| Formula | Space group | Functional | ħω_p (intraband, unscreened) [eV] | Lowest of the three principal unscreened plasma energies [eV] | Lowest bulk plasmon energy [eV] | LSPR quality factor −ε′/ε″ (λ = 633 nm) | Solar absorptivity of the opaque material [%] | VLT (10 nm film) [%] |
|---|---|---|---|---|---|---|---|---|
| MgAgAl4 | C2/m | r2SCAN | 8.73 | 8.03 | 14.58 | 0.84 | 17 | 10 |
| AuTh | Cmcm | r2SCAN | 3.99 | 3.20 | 13.66 | 0.36 | 38 | 26 |
| GaPd$_{3}$Sr$_{4}$ | Pmm2 | r2SCAN | 2.99 | 1.91 | 6.77 | 0.28 | 46 | 40 |
| GaIn$_{2}$Pd$_{4}$La | R$\bar{3}$m | r2SCAN | 5.22 | 3.65 | 11.66 | 1.0 | 34 | 47 |